DFT results

Calculations on L12 MnPt3 (Pm-3m) with BLYP yield a formation energy of -0.39 eV per atom.